Computed values

gaseous GeMe2I2, name: diiododimethylgermane by ωB97X-D3(BJ) -> zero-point energy correction 2.063 eV
beta-Si3N4 (space group P63/m), interstitial Au, charge 0, spin 1/2, about C3h symmetry, nucleus: N with 3 Si at 1.73 to 1.74 Å, 5.42 Å from the atom with the most spin, mean of 6 alike by PBEsol on HSE06 geometries -> isotropic part of the nitrogen-14 hyperfine tensor 1.09 MHz, b(¹⁴N) in A∥ = a + 2b 0.14 MHz, C$_{Q}$(¹⁴N) -2.21 MHz, Voronoi atomic spin population ρ 0.003 electrons